Calculated properties

compound & symmetry & case & theory & remark & result \\
\hline
TiTa$_{2}$Nb$_{3}$C$_{3}$ & R3, no. 146 & - & vdW-DF3-opt1 & - & enthalpy of formation -0.6 eV/atom \\
K4Na2AsSb & P-6m2 & - & r2SCAN0 & - & average volume per atom 35 Å³/atom \\
Mg$_{5}$SeTe$_{4}$ & I-4m2, no. 119 & - & PBEsol & without LO-TO splitting & highest-frequency Γ mode without LO–TO splitting 289 1/cm \\
YSc2GaN4 & Cmmm & -2.4% biaxial strain in the (001) plane & LDA & - & calculated band gap E$_{g}$ 0.2 eV \\
Pb$_{2}$GeSn & Pmm2, no. 25 & at 1.5 gigapascals & HSEsol & - & calculated band gap E$_{g}$ 0.0 eV \\
PtO2 & P63mc & +2% biaxial strain in the (0001) plane & r2SCAN+D3(BJ) & - & strain along the (0001) plane normal -2.361 % \\
InGaAlBAs$_{3}$N & P1, no. 1 & - & PBEsol & doubtful & reciprocal of the direction-averaged inverse hole effective mass 0.277 m_e \\
CaScZn$_{4}$ & Pmmm, no. 47 & - & LDA & - & average volume per atom 18 Å³/atom \\
K3ScCl6 & R-3 & +0.8% uniaxial strain along [0001] & MACE-MPA-0 (machine-learned potential) & without LO-TO splitting & highest-frequency Γ mode without LO–TO splitting 267 1/cm \\
TiNH & F-43m, no. 216 & applied [001]–[110] shear of +1.5% & r2SCAN & - & lowest optical phonon frequency at Γ (imaginary shown as negative) 144.2 1/cm \\
YMo$_{2}$B$_{6}$ & P6/mmm, no. 191 & - & r2SCAN & - & average DOS within approximately ±0.2 eV of the Fermi level 0.458 states/eV per atom \\
Mg4IrPdIn2 & P-6m2 & - & PBEsol & without LO-TO splitting & highest-frequency Γ mode without LO–TO splitting 299 1/cm \\